Computed values

| Compound | Symmetry | Case | Method | Remark | Result |
|---|---|---|---|---|---|
| gas-phase dissociative ionization e⁻ + MoCpMe(CO) → MoCpMe⁺ + CO + 2 e⁻ | - | - | B2GP-PLYP-D3(BJ)//ωB97X-D3(BJ) | not checked against measurements; a ground state's spin is unsure | thermochemical threshold Eth(0 K) 7.85 eV |
| bare Ir(111) versus amorphous HfO2 with 6.7 OH per nm² | - | initial uptake of MoO2Cl2 with no inhibitor, precursor at 10 Pa | transition-state theory on rev-vdW-DF2//r²SCAN+rVV10 (no better than guessing on published processes) | this method missed its lab check on sticking probabilities; first steps on ideal surfaces, not a film's selectivity; one patch of a glass that a learned potential made; the limits are for a further step that takes 1 s or no time; this approach missed its lab check on selectivity; uptake on Ir(111) may be too high | lower limit of log10 r_uptake(Ir(111)) − log10 r_uptake(HfO2) at 400 °C -3.3; lower limit of log10 r_uptake(Ir(111)) − log10 r_uptake(HfO2) at 550 °C -5.5; upper limit of log10 of the uptake rate on Ir(111) over that on HfO2 at 400 °C 0.1; upper limit of log10 of the uptake rate on Ir(111) over that on HfO2 at 550 °C 0.4 |
| monoclinic GaInO4Zn | P2/m | (Al_Zn–O_i) defect complex, Ga/Zn row ordering, q = -1, O site with 2 Ga neighbors at 1.89–1.90 Å and 2 Zn neighbors at 1.99–2.34 Å | r²SCAN | such values missed their lab check | initial-state O 1s core-level shift ΔEB with respect to the perfect crystal for the atom at 3.1 Å from the defect centre -0.47 eV; initial-state O 1s core-level shift ΔEB with respect to the perfect crystal for the atom at 3.3 Å from the defect centre -0.81 eV; initial-state O 1s core-level binding-energy shift relative to the perfect crystal (single atom 3.7 Å from the defect center, lower value of the 2 inequivalent sites at that distance) -0.83 eV; initial-state O 1s core-level binding energy shift relative to the pristine crystal for an atom 3.7 Å from the defect center (higher value of 2 inequivalent site types at that distance) -0.60 eV; initial-state O 1s core-level shift ΔEB with respect to the perfect crystal for the atom at 5.7 Å from the defect centre -0.69 eV |
| splitting of surface-bound Si2Cl6 into 2 surface-bound SiCl3 fragments on silicon-terminated TaSi2(10-12) | - | - | optB88-vdW//rev-vdW-DF2 | not checked against measurements | reaction energy at infinite separation of the adsorbed species -1.20 eV |
| the reaction CH3CHCH* → CH3CCH* + H* on Al/Co-terminated CoAl(110) | - | - | rev-vdW-DF2 | - | breaking C-H bond distance at the TS 1.51 Å; ν‡ (magnitude of the imaginary frequency, fixed slab) 637 1/cm; net adsorbate charge at the transition state from Bader analysis -1.15 e; ZPE correction to the forward barrier -0.14 eV |
| polar orthorhombic ZrO2 (space group Pca2_1) with 6.25% of the cations replaced by Ga and 6.25% by Nb | - | 0 GPa, Zr28Ga2Nb2O64 quasirandom supercell, single configuration | r²SCAN+rVV10 | - | direction-averaged clamped-strain static permittivity 26.5; ε11^S (static, a = long axis) 21.2; low-frequency dielectric constant along [010], clamped cell 28.7; low-frequency dielectric constant along [001], the polar axis, at constant strain 29.7 |
| wurtzite AlN | - | point defect Mg_Al, 0 charge state, S = 1/2, near-C3v symmetry | HSE | - | total spin population on the Al atoms -0.01 electrons; total spin population on the Mg atoms 0.02 electrons; total spin population on the N atoms 0.99 electrons |
| amorphous In-Ga-Zn-O (In:Ga:Zn = 1:3:6) | - | O atom (of those within 4 Å) whose 1s level changes most at an O vacancy (charge +2) | r²SCAN with a full core hole | such values missed their lab check; a learned potential made the glass; some sites aren't minima in HSE06; some sites include a lasting rearrangement of the glass | 1σ width of the distribution of O K-edge absorption centroid shifts over 17 sites 0.27 eV; change in centroid energy of an atom's O K-edge absorption on introducing the defect, averaged over the 3 sites with a first coordination shell of 2 Ga and 1 Zn -0.18 eV; shift of the centroid of the O K-edge absorption (relative to the same atom without the defect, mean over the 3 sites where it's bonded to 1 In, 1 Ga and 1 Zn) 0.00 eV; shift of the centroid of the O K-edge absorption (relative to the same atom without the defect, mean over the 4 sites where it's bonded to 1 In, 1 Ga and 2 Zn) 0.06 eV |
| amorphous In-Ga-Zn oxide (In:Ga:Zn = 3:1:1) | - | O atom (bonded to 4 In; 3.96 Å from the defect) at interstitial H (charge -1; as H on metal; nearest metals In at 1.9 Å, In at 2.1 Å, In at 2.9 Å, In at 3.2 Å and In at 3.7 Å) | r²SCAN | not checked against measurements; a learned potential made the glass; usually not the lowest form at this charge; includes a lasting rearrangement of the glass; without the cell's charged background, about 0.2 eV higher per unit of positive charge; with the core hole its sign may differ | initial-state oxygen 1s core-electron binding energy minus its mean value in the film without defects 0.05 eV; initial-state ΔBE(O 1s) vs. the same atom without the defect -0.14 eV |
| aqueous equilibrium [FeCl3(H2O)2]⁻ ⇌ [FeCl3(OH)]²⁻ + H2O + H⁺ | - | - | ωB97M-V/C-PCM//B3LYP-D4 with no outer waters and a literature proton hydration energy | the same calculation in ωB97M-V/SMD missed its lab check | pK_a at 25 °C 10.0 |
| amorphous Al2O3 with 7.2 F per nm² | - | etch step *AlF2 + *O + HF(g) + HF(g) → *AlF2-F + *O-H + HF(g) (HF splitting its H-F bond over AlF2 and O, with a second HF as the proton's relay), at a site with one Al that starts bonded to F at 1.65, F at 1.72, O at 1.79 and O at 1.82 Å, 1.11 nm² cell | r²SCAN+rVV10 | one patch of a glass that a learned potential made; one site of one small amorphous model; the surface is metastable, as it has a lower form; charges from the smooth valence density | Bader charge QB (reacting O, TS) -1.63 e; Bader charge QB (reacting Al, TS) 2.52 e |
| hydroxylated monoclinic HfO2(-111), with 2.3 terminal OH and 2.3 bridging OH per nm² | - | C atom (in C7H11HfN; bonded to H, 2 C and Hf; one of 5 alike) of the adsorbed product of the step O-H* + O-Hf(C5H5)(NMe2)2* → (O)2Hf(C5H5)(NMe2)* + HNMe2 (earlier: HfCp(NMe2)3 binds at O-H and loses NMe2 as HNMe2), coverage 0.76 per nm² | HSE06 ΔSCF on r²SCAN+rVV10 geometries | its lab check passed, but had no case like this; the product may have lower forms | EB(C 1s) (adsorbate-free surface E_vac = 0, calibrated to one experimental line) 289.58 eV |